- hafnium silicide HfSi<sub>2</sub> (Cmcm), C49, cell axes c < a < b, shear loading in the (010)[001] system with the other stress components held at zero: r2SCAN (remark: this method missed its lab check) ideal shear strength (first peak of the true stress) 15.5 GPa, ratio of the ideal strength to the shear modulus 0.138
- aluminum arsenide AlAs (F-43m), pure shear stress on the (110) plane in the [001] direction: r2SCAN (remark: this method missed its lab check; the crystal gives way abruptly) ideal shear strength (first peak of the true stress) 16.0 GPa
- InP (F-43m), ordered alloy with Si on 1 of 8 P sites, neutral In8P7Si cell of symmetry F-43m, in shear on (111) along [11-2], other stresses relaxed: HSE06 on r²SCAN geometries (remark: not checked against measurements; earlier instabilities weren't tested) ideal shear strength (estimated at r2SCAN's peak strain) 5.01 GPa
- In (I4/mmm), body-centred tetragonal structure, in shear on (011) along [11-1], other stresses relaxed: r2SCAN (remark: this method missed its lab check; in r2SCAN the structure is unstable, or nearly so, even before it's strained; so low a stress is rough, and there may be a later peak; the functionals may not fail in the same way; earlier instabilities weren't tested) ideal shear strength (first peak of the true stress) 0.13 GPa, ratio of the ideal strength to the shear modulus 0.027
- Si<sub>2</sub>N<sub>2</sub>O (Cmc2<sub>1</sub>), sinoite, c < b < a, (001) plane sheared along [110], other stress components allowed to relax: PBEsol (remark: the same calculation in r2SCAN missed its lab check; the crystal gives way abruptly) ideal shear strength (first peak of the true stress) 16.6 GPa
- tantalum carbide TaC (Fm-3m), pure shear stress on the (111) plane in the [11-2] direction: PBEsol (remark: the same calculation in r2SCAN missed its lab check; in r2SCAN an instability sets in before the peak) ideal shear strength (first peak of the true stress) 61.0 GPa
- platinum silicide PtSi (Pnma), MnP structure with b < a < c, sheared on the (010) plane in the [100] direction, remaining stresses relaxed to zero: PBEsol (remark: the same calculation in r2SCAN missed its lab check; in r2SCAN the structure is unstable, or nearly so, even before it's strained; another distortion may set in much earlier; earlier instabilities weren't tested) ideal shear strength (first peak of the true stress) 7.38 GPa
- barium fluoride BaF<sub>2</sub> (Fm-3m), CaF2-type, under pure shear stress on (111) along [11-2]: PBEsol (remark: the same calculation in r2SCAN missed its lab check; in r2SCAN an instability sets in before the peak; the crystal gives way abruptly) ideal shear strength (first peak of the true stress) 8.42 GPa